Calculated properties

bare Ru(0001) surface, reaction [C4H11O3Si]H* + HfCl4 → [C4H11O3Si]HfCl3* + HCl at a full inhibitor layer of butyltrihydroxysilane (bound by Si(nBu)(OH)3 → SiC4H11O3* + ½ H2; 5.1 per nm²), cell footprint 1.57 nm², gas pressure set to 10 Pa / transition-state theory on rev-vdW-DF2//r2SCAN+rVV10 (remark: not checked against measurements; with estimated vibrations) / log10 of the rate constant from the adsorbed state in s⁻¹ at 250 °C: -1.2
monoclinic HfO$_{2}$(001) (aminated, bridging NH$_{2}$: 3.8 nm⁻², bridging OH: 3.8 nm⁻²), reaction Mo(CO)6 → Mo(CO)5* + CO, surface cell area 1.06 nm² / rev-vdW-DF2//r2SCAN+rVV10 (remark: r2SCAN+rVV10 missed its lab check on barriers; the slab has a lower form) / activation energy from the adsorbed state: 1.35 eV / saddle-point energy relative to the isolated reactants: 0.92 eV
bare W(110) surface, reaction SiH3(NSi2H6) → SiH2(NSi2H6)* + H* at a full inhibitor layer of butanethiol (bound by BuSH → C4H9S* + ½ H2; 6.1 per nm²), less one molecule per cell,, cell footprint 1.48 nm², gas pressure set to 10 Pa / transition-state theory on optB88-vdW//r2SCAN+rVV10 (remark: not checked against measurements; from a constrained structure, not a true saddle; other bonds change too; the reference layer relaxed to a lower form; the top may be a constrained point on the way into the layer; with estimated vibrations) / log₁₀ of the net reaction rate per surface site (s⁻¹) at 150 °C, side reactions ignored: 1.9 / log₁₀ of the net reaction rate per surface site (s⁻¹) at 250 °C, side reactions ignored: 1.6 / log₁₀ of the net reaction rate per surface site (s⁻¹) at 350 °C, side reactions ignored: 1.4
model SiOCH: methylated a-SiO$_{2}$, 2.8 Si-CH$_{3}$ nm⁻², 1.4 OH nm⁻², reaction O-H* + Ru(tmm)(CO)3 → O-Ru(CO)3(tmm·H)* (Ru(tmm)(CO)3 = tricarbonyl(trimethylenemethane)ruthenium) at a full inhibitor layer of (3-aminopropyl)triethoxysilane (bound by APTES + H* → SiC7H18NO2* + C2H6O; 0.7 per nm²), surface cell area 1.45 nm² / r2SCAN+rVV10 (remark: one patch of a glass that a learned potential made; the slab may have a lower form) / Bader charge of the reacting O atom at the transition state: -1.47 e / Bader charge of the reacting H atom at the transition state: 0.60 e / Bader charge of the reacting Ru atom at the transition state: 0.95 e / Bader charge of the reacting C atom at the transition state: -0.15 e
TiN(100) (clean surface), reaction C4H10O3P* + H2 → BuPO3H2 + H* at a full inhibitor layer of butylphosphonic acid (bound by BuPO3H2 → PC4H10O3* + ½ H2; 5.6 per nm²), surface cell area 1.78 nm² / r2SCAN+rVV10 / d$_{TS}$(H–O) of the bond formed in the reaction: 1.01 Å / H-H distance at the transition state, for a bond that the reaction breaks: 1.35 Å / shorter of the two scissile oxygen–titanium bond distances at the transition state: 2.19 Å / longer of the two scissile O–Ti bond lengths in the TS geometry: 2.19 Å / lower limit on the imaginary-mode wavenumber at the TS: 478 cm⁻¹ / ZPE contribution to the energy of the transition state measured from the separated reactants: 0.14 eV
bare Cu(111), reaction TiBr4 → TiBr3* + Br* at a full inhibitor layer of aniline (bound by aniline → C6H6N* + ½ H2; 5.4 per nm²), 1.48 nm² cell, gas at 10 Pa / transition-state theory on optB88-vdW//r2SCAN+rVV10 (remark: not checked against measurements; a surface atom is drawn up, over an unknown barrier; from a constrained structure, not a true saddle; includes a rearrangement of the surface; the inhibitors move aside, over an unknown barrier; the product can fall back, so it assumes a further step that takes 1 s; the top may be a constrained point on the way into the layer; the top of the way in, as none of the reaction's own was located; with estimated vibrations) / log₁₀ of the net reaction rate per surface site (s⁻¹) at 250 °C, side reactions ignored: -25.2 / log₁₀ of the net reaction rate per surface site (s⁻¹) at 400 °C, side reactions ignored: -19.6 / log₁₀ of the net reaction rate per surface site (s⁻¹) at 550 °C, side reactions ignored: -16.0
bare Mo(110), Mo(CO)6 adsorbed on a full inhibitor layer of benzenethiol (bound by PhSH → C6H5S* + ½ H2; 2.0 per nm²), less one molecule per cell,, 1.54 nm² cell / r2SCAN+rVV10 (remark: the adsorbed molecule has taken so much charge that it has all but reacted) / closest C···Mo contact, C of the molecule to Mo of the surface: 2.15 Å / Mo height of the precursor above the pristine layer's top heavy atom: 0.2 Å / net Bader charge on the adsorbed molecule: -3.46 e
native oxide of tungsten, modeled as amorphous WO$_{3}$ with 4.1 OH per nm², reaction C4H10O3P* + H2O → BuPO3H2 + OH* at a full inhibitor layer of butylphosphonic acid (bound by BuPO3H2 + OH* → PC4H10O3* + H2O; 1.4 per nm²), cell footprint 1.46 nm², gas pressure set to 10 Pa / transition-state theory on rev-vdW-DF2//r2SCAN+rVV10 (remark: r2SCAN+rVV10 missed its lab check on layers' densities and losses; an approximate top, which may be no true saddle; an unconfirmed saddle; one patch of a glass that a learned potential made; with estimated vibrations) / log₁₀ of the net reaction rate per surface site (s⁻¹) at 150 °C, side reactions ignored: -14.0 / log₁₀ of the net reaction rate per surface site (s⁻¹) at 250 °C, side reactions ignored: -10.7 / log₁₀ of the net reaction rate per surface site (s⁻¹) at 350 °C, side reactions ignored: -8.4 / log₁₀ of the net reaction rate per surface site (s⁻¹) at 450 °C, side reactions ignored: -6.8